At the r²SCAN+rVV10 on rescaled rev-vdW-DF2 geometries level, B out-diffusion at the stepped Ir(211) surface (1.4 B atoms/nm², from its most stable site up to 2.15 Å deep to that on the surface) (remark: not checked against measurements; the saddle leads to a state with a displaced host atom) shows an overall barrier (without zero-point energy) of 0.57 eV. According to ωB97M-V//r²SCAN+rVV10, the reaction N-H* + N-Si(SiCl3)Cl2* → (N)2Si(SiCl3)Cl* + HCl (later ligand exchange; following N-H* + Si2Cl6 → N-Si(SiCl3)Cl2* + HCl; the grafted Si is bonded to one NH of the surface; SiCl3 = trichlorosilyl) on β-phase Si3N4(0001) with surface group densities of 6.0 nm⁻² (NH2) and 6.0 nm⁻² (NH) (1.50 nm² cell) (remark: r2SCAN+rVV10 missed its lab check on barriers; may be largely strain; other bonds change too; the path ends above the lowest product, and the step's own rise may be far lower; the saddle may be that of another motion) has an overall barrier (largest rise from any state to a later one, desorption included) of 1.78 eV. At the RPBE//r²SCAN+rVV10 level, the etch step *Ti + *OH + HI(g) → *Ti-I + H2O(g) (HI turning OH into H2O) on hydroxylated anatase TiO2(001), with 4.7 terminal OH per nm² (1.28 nm² cell) (remark: not checked against measurements; a barrierless path may exist; a better way to the gas may need less; a higher saddle may lie on the way; the saddle covers only a later part of the step; the saddle may be that of another motion) shows an overall barrier (largest rise from any state to a later one, desorption included) of 1.53 eV. At the ωB97M-V//r²SCAN+rVV10 level, the ligand transfer F* + BBr3 → Br* + BFBr2, which hands Br to a top Hf atom (originally bonded to 6 F) on amorphous HfF4 model (1.39 nm² cell) (remark: r2SCAN+rVV10 missed its lab check on barriers; a more strongly bound state lies off this path; one site of one small amorphous model) shows an overall barrier (largest rise from any state to a later one, desorption included) of 0.30 eV. At the RPBE//r²SCAN+rVV10 level, the ligand transfer F* + SiCl2(CH3)2 → Cl* + SiFCl(CH3)2, which hands Cl to the added Zn atom (originally bonded to 5 F) on ZnF2(110) with one added ZnF2 unit (1.65 nm² cell) (remark: r2SCAN+rVV10 missed its lab check on barriers; the product has a lower form) shows an overall barrier (largest rise from any state to a later one, desorption included) of 0.75 eV. At the RPBE//r²SCAN+rVV10 level, the etch step (*O)3Si(OH) + HF(g) + H2O(g) → (*O)2SiF(OH) + *OH + H2O(g) (HF breaking the Si-O back bond, with H2O as the proton's relay) on amorphous SiO2 slab with an areal density of 4.1 OH per nm² (at a site where one Si atom starts bonded to O at 1.60, O at 1.63, O at 1.64, O at 1.64 Å, 1.45 nm² cell) (remark: r2SCAN+rVV10 missed its lab check on barriers; a better way to the gas may need less; a higher saddle may lie on the way; one patch of a glass that a learned potential made; one site of one small amorphous model; the surface is metastable, as it has a lower form) shows an overall barrier (largest rise from any state to a later one, desorption included) of 1.45 eV. According to r²SCAN+rVV10 on rescaled rev-vdW-DF2 geometries, B out-diffusion at the ferromagnetic Ni(111) surface (2.1 B atoms/nm², from its most stable site up to 2.15 Å deep to that on the surface) (remark: not checked against measurements) has an overall barrier (without zero-point energy) of 1.46 eV. According to HSE06-D3(BJ)//r²SCAN+rVV10, the reaction O-H* + Ta(NMe2)5 → O-Ta(NMe2)4* + HNMe2 (first ligand exchange) on hydroxylated β-Ga2O3(010) with a terminal-OH coverage of 5.8 per nm² and a bridging-OH coverage of 5.8 per nm² (1.37 nm² cell) (remark: r2SCAN+rVV10 missed its lab check on barriers; other bonds change too; the path ends above the lowest product, and the step's own rise may be far lower) has an overall barrier (largest rise from any state to a later one, desorption included) of 0.46 eV. At the RPBE//r²SCAN+rVV10 level, the ligand transfer F* + Zn(C2H5)2 → C2H5* + ZnF(C2H5), which hands C2H5 to a top Al atom (originally bonded to 2 O and 2 F) on fluorinated α-Al2O3(0001) with 10.2×10¹⁴ F/cm² (1.37 nm² cell) (remark: r2SCAN+rVV10 missed its lab check on barriers; a more strongly bound state lies off this path; the starting site has a lower form) shows an overall barrier (largest rise from any state to a later one, desorption included) of 0.57 eV. According to HSE06-D3(BJ)//r²SCAN+rVV10, the ligand transfer F* + Hacac → acac* + HF, which hands acac to a top Al atom (originally bonded to 3 N and 3 F) on AlN(0001) with 75 % F coverage relative to top-layer Al (1.33 nm² cell) (remark: r2SCAN+rVV10 missed its lab check on barriers; a bond has opened before the start, over an unknown barrier; other bonds change too; the barrier may be largely the molecule's release from another site; the polar slab has an unscreened field; the product has a lower form) has an overall barrier (largest rise from any state to a later one, desorption included) of 1.74 eV. At the rev-vdW-DF2//r²SCAN+rVV10 level, the ligand transfer F* + AlCl(CH3)2 → CH3* + AlFCl(CH3), which hands CH3 to a top Zr atom (originally bonded to 6 F; already with 1 CH3 in place of as many F) on β-ZrF4 (100) facet (1.54 nm² cell) (remark: r2SCAN+rVV10 missed its lab check on barriers; a barrierless path may exist; a higher saddle may lie on the way; a lower path may exist; the barrier may be largely the molecule's release from another site; the product has a lower form) shows an overall barrier (largest rise from any state to a later one, desorption included) of 2.32 eV. According to rev-vdW-DF2, inward diffusion of O at the stepped Rh(211) surface (the most weakly bound atom of an adsorbed layer of 5.6 O atoms/nm² (4 per cell), with the others left on the surface, from its most stable site on the surface to that up to 2.15 Å deep) (remark: not checked against measurements) has an overall barrier (without zero-point energy) of 2.44 eV, a zero-point correction to the barrier of 0 eV and a rate prefactor (300 °C) of 4.3e+12 s⁻¹.